Calculated properties

Crystal; System; Method; Remark; Result; measured
ZrI3 adsorbed on Si-terminated ZrSi2(021) (axes c < a < b); -; optB88-vdW//rev-vdW-DF2; the same calculation in rev-vdW-DF2 missed its lab check; "adsorption energy (negative values indicate binding) -3.92 eV; energy of formation from Zr(s), HI(g) and H2(g) -6.51 eV"; -
amorphous indium-gallium oxide (1:2 In:Ga); "In atom (bonded to 5 O; to 6 O without the defect; 2.93 Å from the defect) at interstitial H (charge -1; as H on metal; nearest metals Ga at 1.5 Å, Ga at 2.1 Å, In at 2.8 Å, Ga at 2.8 Å and In at 2.9 Å)"; r2SCAN meta-GGA; "such values missed their lab check, which had only other elements; a learned potential made the glass; usually not the lowest form at this charge; the sign means little, as η is near 1"; "¹¹⁵In nuclear quadrupole coupling constant (C_Q) -237 MHz; asymmetry parameter of the nuclear quadrupole interaction 0.90"; -
YF3(010); reaction Y(NMe2)2* + F* + Ga(NMe2)3(g) → Y(NMe2)3* + GaF(NMe2)2(g) at a top Y atom (originally bonded to 8 F), in-plane supercell area: 1.66 nm2; HSE06-D3(BJ)//r²SCAN+rVV10; "not checked against measurements; a state may be metastable"; reaction energy of ligand uptake 2.63 eV; -
amorphous In-Ga-Zn-O (In:Ga:Zn = 3:2:1); "Zn atom (bonded to 4 O; 3.99 Å from the defect) at an O vacancy holding two H (charge 0; as two H on metals; the missing O was bonded to 2 In and 1 Zn; nearest metals In at 2.0 Å, Zn at 2.3 Å, In at 2.4 Å, Ga at 2.8 Å and Ga at 3.4 Å)"; LAK on r²SCAN geometries; "such values missed their lab check; a learned potential made the glass"; ⁶⁷Zn quadrupolar coupling constant C_Q 26.0 MHz; -
gas-phase reaction GeCl(OH)3 → GeCl(OH)2 + OH; -; a collision-limit estimate on PBE0-D3(BJ); not checked against measurements; "upper-limit estimate of log10(k_∞ / s⁻¹) at T = 200 °C -26.9; upper-limit estimate of log10(k_∞ / s⁻¹) at T = 300 °C -19.0; upper-limit estimate of log10(k_∞ / s⁻¹) at T = 400 °C -13.5"; -
4H-SiC; gallium incorporated on the silicon sublattice, Si(h) site, total magnetization 1 μ_B (q = 0) and 0 μ_B (q = -1); HSE06 hybrid DFT; -; "(0/-) CTL above the VBM 0.21 eV; (0/-) CTL below the CBM 2.93 eV"; SiC (4H, P63mc): defect level above the valence band = 0.3 eV (for Ga, acceptor)
single Cu adatom on Sb-substituted Ta(110) (Sb in 1/4 of the top layer); -; transition-state theory on r²SCAN+rVV10; "not checked against measurements; probably depends on the cell's size; the added element's arrangement is assumed"; "per-path rate constant for hopping in the lowest-barrier direction at 25 °C 87 s⁻¹; per-path rate constant for hopping in the lowest-barrier direction at 100 °C 11000 s⁻¹; per-path rate constant for hopping in the lowest-barrier direction at 250 °C 2.5e+06 s⁻¹; per-path rate constant for hopping in the lowest-barrier direction at 400 °C 5.3e+07 s⁻¹"; -
neutral Se atom interacting with a neutral Sn atom in vacuum; lowest-lying state found, rV(r)/(Z_1Z_2) in atomic units; scalar-relativistic r²SCAN; not checked against measurements; "screening function at an interatomic distance of 0.7 Å 0.0239; screening function at an interatomic distance of 0.8 Å 0.0167; screening function at an interatomic distance of 0.9 Å 0.0114; screening function at an interatomic distance of 1 Å 0.00785; screening function at an interatomic distance of 1.1 Å 0.00546; screening function at an interatomic distance of 1.2 Å 0.00383"; -